First-principles data

r2SCAN run on glassy Ga2O3, O atom (bonded to 4 Ga; 2.64 Å from the defect) at an O vacancy holding one H (charge +1; as H on metal; the missing O was bonded to 3 Ga; nearest metals Ga at 1.9 Å, Ga at 2.2 Å, Ga at 2.3 Å, Ga at 3.3 Å and Ga at 3.7 Å) (remark: such values missed their lab check; a learned potential made the glass) finished: quadrupole coupling C_Q of ¹⁷O = -3.29 MHz, field-gradient asymmetry η = 0.84
HSE06 on r2SCAN geometries run on amorphous In-Ga-Zn oxide (In:Ga:Zn = 4:2:3), O atom (bonded to 3 In and 1 Ga at 1.90 to 2.29 Å), defect-free, quenched sample 6 (remark: such values missed their lab check; a learned potential made the glass) finished: quadrupole coupling C_Q of ¹⁷O = 3.86 MHz
r2SCAN run on amorphous InGaZnO4 (cooled at 270 K/ps), O atom (bonded to 1 In, 1 Ga and 1 Zn; 3.19 Å from the defect) at interstitial H (charge -1; as a hydroxyl; nearest metals Zn at 2.5 Å, Ga at 2.6 Å, Zn at 2.6 Å, Ga at 2.8 Å and In at 2.8 Å) (remark: such values missed their lab check; a learned potential made the glass; it may ionize in a larger cell; metals trap two of the electrons, and in HSE06 such forms are almost never as stable as charge +1) finished: quadrupole coupling C_Q of ¹⁷O = 4.61 MHz, field-gradient asymmetry η = 0.82
LAK on r2SCAN geometries run on amorphous In-Ga-Zn oxide (In:Ga:Zn = 2:1:1), O atom (of a hydroxyl; neighbours Zn at 2.00 Å (which has 5 O), In at 2.18 Å (6 O), In at 2.25 Å (6 O); H at 1.007 Å; 1.01 Å from the defect) at interstitial H (charge +1; as a hydroxyl; nearest metals Ga at 2.4 Å, In at 2.5 Å, Zn at 2.6 Å, In at 2.6 Å and Zn at 3.0 Å) (remark: such values missed their lab check; a learned potential made the glass) finished: quadrupole coupling C_Q of ¹⁷O = -4.25 MHz, field-gradient asymmetry η = 0.29